Computed values

Measurements on Cu (phase not stated) find a work function of 4.65 eV (polycrystal or average over low-index faces).
Q: What does OFR2 give for the (0001) facet of 9R copper (12.4 Å slab) (remark: doubtful: the k-mesh, or the interpolation on it, may be too coarse)?
A: The work function φ is 4.91 eV.

Task: estimate the r²SCAN result for the (101) facet of NbPd (#123) (11.5 Å slab).
Answer: work function φ 4.60 eV